Computed values

Randomly placed V atoms on Ni sites in nickel monosilicide (NiSi) in Pnma (starting from ferromagnetic order, with defects on 6% of nickel positions, or 3.1 out of 100 sites in the crystal) was studied in DFT-PBEsol, where its mean absolute value of the on-site magnetic moments mi equals 0.00 Bohr magnetons and its largest local magnetic moment magnitude equals 0.03 Bohr magnetons.
the amorphous phase of Ni2Si (melt-quenched, collinear ferromagnetic initialisation) was studied in r²SCAN on PBEsol geometries (remark: this functional tends to overestimate metals' moments; a learned potential made the glass), where its average atomic moment magnitude equals 0.00 Bohr magnetons and its largest atomic moment (magnitude) equals 0.00 Bohr magnetons.
Within DFT-PBEsol, antisite disorder in trinickel aluminide (Ni3Al) in Pm-3m (chemical long-range order 0.90 (1 ordered, 0 random), spin-polarized from a ferromagnetic start) (remark: any ferromagnetism of this host is weak, and may not be real) is found to have a mean absolute value of the on-site magnetic moments mi of 0.16 Bohr magnetons and a largest local magnetic moment magnitude of 0.72 Bohr magnetons.
Randomly placed interstitial C atoms in cobalt disilicide (CoSi2) in Fm-3m (12.1 per 100 lattice sites, begun on the site that a DFT search chose, begun with parallel moments) was studied in r²SCAN on PBEsol geometries (remark: the interstitials may not be on their most stable site; many defects may have changed form on relaxing; some light atoms bonded to each other; not fully relaxed; this functional tends to overestimate metals' moments), where its mean absolute value of the on-site magnetic moments mi equals 0.00 Bohr magnetons and its largest local magnetic moment magnitude equals 0.04 Bohr magnetons.
Within LDA on PBEsol geometries, randomly placed Si atoms on Co sites in dicobalt silicide (Co2Si) in Pnma (starting from ferromagnetic order, with defects on 9% of cobalt positions, or 6.2 out of 100 sites in the crystal) (remark: any ferromagnetism of this host is weak, and may not be real) is found to have a mean absolute value of the on-site magnetic moments mi of 0.04 Bohr magnetons and a largest local magnetic moment magnitude of 0.26 Bohr magnetons.
Antisite disorder in trichromium silicide (Cr3Si) in Pm-3n (chemical long-range order 0.75 (1 ordered, 0 random), spin-polarized from a ferromagnetic start) was studied in r²SCAN on PBEsol geometries (remark: some moments ended antiparallel, which may not be the lowest order; this functional tends to overestimate metals' moments), where its mean absolute value of the on-site magnetic moments mi equals 0.09 Bohr magnetons and its largest local magnetic moment magnitude equals 0.83 Bohr magnetons.